First-principles data

Compound	System	Method	Remark	Relative energy E_rel (bulk P42/mnm rutile = 0) [meV per cation]	Total energy of the uncleaved crystal relative to that of bulk rutile (space group P42/mnm) [meV per cation]
isolated TiO2(101) slab of 4 cation layers cleaved from bulk anatase (I41/amd)	in-plane lattice relaxed, with areas as cut, bare	r²SCAN on r²SCAN+rVV10 geometries	not checked against measurements; these methods wrongly put other TiO2 phases below rutile	156.0	-42.5